{"compound": "gas-phase oxidative-addition pathway from RhCl(PF3)2 + SiH2Cl2 to RhH(SiHCl2)Cl(PF3)2", "method": "ωB97X-D3(BJ)", "Hirshfeld charge on the Rh in the product [e]": 0.08}